- scheelite-type KTcO4: derived from HSE06, and from the study of self-trapping (r²SCAN, with the carrier's self-interaction removed) calculated energy gap minus the level depth of the self-trapped hole polaron 2.64 eV